DFT results

## bare W(110) versus amorphous Si3N4 with 4.3 NH2 and 4.3 NH per nm², initial uptake of tetrakis(dimethylamido)hafnium after the inhibitor trimethylamine (100 Pa; a full layer wherever it stays), precursor at 10 Pa
transition-state theory on optB88-vdW//r2SCAN+rVV10 (no better than guessing on published processes) results
remark: r2SCAN+rVV10 missed its lab check on sticking probabilities; first steps on ideal surfaces, not a film's selectivity; one patch of a glass that a learned potential made; the slab has a lower form; this approach missed its lab check on selectivity; uptake on W(110) may be too high
log10 of the uptake rate on W(110) over that on Si3N4 (150 °C): -12.4
log10 of the uptake rate on W(110) over that on Si3N4 (250 °C): -10.4
log10 of the uptake rate on W(110) over that on Si3N4 (350 °C): -8.7